Simulation summary

compound; space group; method; zz component of the Ag electric-field-gradient tensor in its principal axis system [×10²¹ V/m²]; zz component of the Ra electric-field-gradient tensor in its principal axis system [×10²¹ V/m²]; zz component of the I electric-field-gradient tensor in its principal axis system [×10²¹ V/m²]; zz component of the O electric-field-gradient tensor in its principal axis system [×10²¹ V/m²]; asymmetry parameter of the electric field gradient at O; magnitude of the O quadrupole coupling constant [MHz]
Ra2AgIO6; Fm-3m, No. 225; r²SCAN; 0.00; 0.00; 0.00; 15.0; 0.00; 9.26